First-principles data

[DFT-LDA] Sr-doped polar orthorhombic ZrO2 (Pca2₁) with Sr on 3.12% of cation sites and charge-compensating vacancies on 1.56% of O sites, (001) film with εxx = εyy = -2% in the film plane, one quasirandom Zr31SrO63 supercell, monodomain, index 1 for the long axis, index 3 for the polarization direction relative to fluorite (remark: not checked against measurements): e31 = -0.44 C m⁻², e32 = -2.04 C m⁻², e15 = 0.01 C m⁻², e24 = 0.82 C m⁻²
[r2SCAN+rVV10] B-doped wurtzite Al0.67Sc0.33N with B on 8.33% of cation sites, (0001) film, εxx = εyy = +3%, single SQS cell (Al28Sc16B4N48), single ferroelectric domain (remark: not checked against measurements): e31 = -0.65 C m⁻², e15 = -0.08 C m⁻², piezoelectric stress constant e31,f of a clamped thin film = -3.59 C m⁻²
[r2SCAN+rVV10] polar orthorhombic (Pca21) Hf0.5Zr0.5O2, (101) film with εxx = εyy = +3% in the film plane, one quasirandom Hf16Zr16O64 supercell, monodomain, index 1 for the long axis, index 3 for the polarization direction relative to fluorite (remark: not checked against measurements): e31 = -3.95 C m⁻², e32 = -2.50 C m⁻², e15 = -0.46 C m⁻², e24 = 0.73 C m⁻²
[r2SCAN+rVV10] ZrO2 in the polar orthorhombic Pca2_1 structure with La replacing 6.25% and Gd replacing 6.25% of the cations, charge-balanced by vacancies on 3.12% of the O sites, fully relaxed (zero stress), one Zr28La2Gd2O62 SQS realization, single ferroelectric domain, Voigt axes 1 ∥ long lattice vector and 3 ∥ P counted from fluorite (remark: not checked against measurements; the polar phase is strongly distorted): e31 = 1.47 C m⁻², e32 = -0.76 C m⁻², e15 = 0.26 C m⁻², e24 = 1.06 C m⁻²
[DFT-LDA] Be-doped wurtzite ZnO with Be on 25% of cation sites, (0001) film, εxx = εyy = -3%, single SQS cell (Zn36Be12O48), single ferroelectric domain (remark: not checked against measurements): e31 = -0.87 C m⁻², e15 = -0.61 C m⁻², piezoelectric stress constant e31,f of a clamped thin film = -1.16 C m⁻²
[hybrid DFT (HSE06)] ZrO2 in the polar orthorhombic Pca2_1 structure with Al replacing 3.12% and Ga replacing 3.12% of the cations, charge-balanced by vacancies on 1.56% of the O sites, fully relaxed (zero stress), one Zr30AlGaO63 SQS realization, single ferroelectric domain, Voigt axes 1 ∥ long lattice vector and 3 ∥ P counted from fluorite (remark: not checked against measurements): e31 = -1.57 C m⁻², e32 = -1.73 C m⁻², e15 = -0.25 C m⁻², e24 = 0.97 C m⁻²
[hybrid DFT (HSE06)] polar orthorhombic (Pca21) Hf0.5Zr0.5O2 with Dy on 12.5% of the cation sites and compensating vacancies on 3.12% of the O sites, stress-free, one quasi-random Hf14Zr14Dy4O62 cell, single domain, axis 1 the long one and 3 along the polarization as counted from fluorite (remark: not checked against measurements): e31 = -0.27 C m⁻², e32 = -1.02 C m⁻², e15 = 0.15 C m⁻², e24 = 0.65 C m⁻²
[DFT (r2SCAN)] Sr-doped polar orthorhombic Hf0.5Zr0.5O2 (Pca2₁) with Sr on 3.12% of cation sites and charge-compensating vacancies on 1.56% of O sites, (111) film with εxx = εyy = +3% in the film plane, one quasirandom Zr16Hf15SrO63 supercell, monodomain, index 1 for the long axis, index 3 for the polarization direction relative to fluorite (remark: not checked against measurements): e31 = -4.01 C m⁻², e32 = -2.70 C m⁻², e15 = -0.63 C m⁻², e24 = 0.63 C m⁻²
[hybrid DFT (HSE06)] Be-doped wurtzite ZnO with Be on 50% of cation sites, stress-free, Zn24Be24O48 SQS supercell, one configuration, monodomain (remark: not checked against measurements): e31 = -0.45 C m⁻², e15 = -0.23 C m⁻², piezoelectric stress constant e31,f of a clamped thin film = -0.39 C m⁻²
[r2SCAN+rVV10] Ga-doped polar orthorhombic Hf0.5Zr0.5O2 (Pca2₁) with Ga on 6.25% of cation sites and charge-compensating vacancies on 1.56% of O sites, (111) film with εxx = εyy = +2% in the film plane, one quasirandom Hf15Zr15Ga2O63 supercell, monodomain, index 1 for the long axis, index 3 for the polarization direction relative to fluorite (remark: not checked against measurements): e31 = -2.74 C m⁻², e32 = -2.10 C m⁻², e15 = -0.45 C m⁻², e24 = 0.78 C m⁻²
[DFT (r2SCAN)] Ca-doped polar orthorhombic ZrO2 (Pca2₁) with Ca on 3.12% of cation sites and charge-compensating vacancies on 1.56% of O sites, (001) film with εxx = εyy = -3% in the film plane, one quasirandom Zr31CaO63 supercell, monodomain, index 1 for the long axis, index 3 for the polarization direction relative to fluorite (remark: not checked against measurements): e31 = -0.30 C m⁻², e32 = -2.12 C m⁻², e15 = 0.04 C m⁻², e24 = 0.86 C m⁻²
[hybrid DFT (HSE06)] Ca-Hf co-doped wurtzite Al0.67Sc0.33N with 8.33% Ca and 8.33% Hf on the cation sites, stress-free, Al24Sc16Hf4Ca4N48 SQS supercell, one configuration, monodomain (remark: not checked against measurements): e31 = -0.74 C m⁻², e15 = -0.19 C m⁻², piezoelectric stress constant e31,f of a clamped thin film = -3.56 C m⁻²